{"formula": "ZnSc2O4 spinel", "xc": "DFT-PBEsol", "computed E_gap [eV]": 3.01}